We ran SevenNet-0 (machine-learned potential) on UAg$_{2}$Ge$_{2}$ (I4/mmm) and found that its lowest zone-centre optic mode frequency (negative when imaginary) is 58.15 cm⁻¹.
When Fe$_{2}$AsTe (P6$_{3}$/mmc) is calculated with PBEsol (remark: without LO-TO splitting), the highest optical phonon frequency at Γ is 240 cm⁻¹.
We ran PBEsol on SrRuTeO$_{6}$ (P312) and found that its shear modulus (VRH average) is 44.59 GPa, its VRH Young's modulus is 116.5 GPa, its elastic modulus C$_{11}$ is 217.8 GPa, its elastic modulus C$_{12}$ is 113.8 GPa, its elastic modulus C$_{13}$ is 56.67 GPa and its elastic modulus C$_{33}$ is 105.7 GPa.
When Sn2Au2Ce (I4/mmm, tetragonal) is calculated with PET-OMat-S (machine-learned potential) (remark: doubtful: it relaxed to a cell whose proportions differ from the given one's by over 8%), the formation enthalpy is -0.46 eV atom⁻¹.